DFT results

1. clean Cu(111), inhibitor layer of CF3C2H4SH (bound by CF3C2H4SH → C3H4SF3* + ½ H2), 1.48 nm² cell, 0.7 molecules per nm²: r2SCAN+rVV10 average sulfur–copper distance for the bonds that attach the adsorbate to the surface 2.25 Å, mean Bader charge of the largest adsorbed fragment of a molecule -0.41 e, dipole moment change per cell with respect to the uninhibited surface (positive end outward = positive) 0.07 e Å